According to r2SCAN+D3(BJ)-ATM, LiNbO3-type ZnTiO3 in R3c (-4.5% uniaxial strain along [0001], other dimensions held) has a static dielectric constant of 34.6. In experiments on unstrained ZnTiO3 (R-3), the static permittivity is 21 (ceramic, at microwave frequency).
According to HSE03, Fr₂AgGaF₆ in Fm3̄m (+1.5% equibiaxial strain in (111)) has a calculated smallest direct gap of 4.576 eV, an energy relative to the unstrained cell of 1.649 meV/atom and a mean in-plane stress, positive in tension of 0.956 GPa.